m-HfO2 (-111) slab in vacuum (P21/c, 6 cation layers), 2×1 cell, bare, doped with 2 Al for Hf and 1 O vacancy per 87 Å² cell, dopants in the second cation layer by r2SCAN+rVV10 (remark: this method missed its lab check) -> E_seg (referenced to the film center, negative if favorable) -0.211 eV per Al